Computed values

[EV93] GaS4V2 in I4_1/amd, #141, +2% [110] uniaxial strain: net magnetization = 0.00 μB per atom
[SCAN] Li2BaCrO4 in I-42m, on the lattice of Li2SrCrO4: net magnetization = 0.25 μB per atom
[SOGGA] MnPt2Al4 in R-3m: net magnetization = 0.29 μB per atom
[Hartree-Fock] F6KMnRb in F-43m, #216, magnetic configuration: parallel: net magnetization = 0.33 μB per atom
[HSE] Au2Cr in I4/mmm, #139: net magnetization = 0.00 μB per atom
[GGA-PBEsol] CuF6GaRb in P312, #149: net magnetization = 0.11 μB per atom
[LDA (VWN)] Cr3Au in Pm-3n, on the lattice of V3Au: net magnetization = 0.00 μB per atom
[GGA-PBEsol] CoCu3Pt4 in P4/mmm, #123: net magnetization = 0.33 μB per atom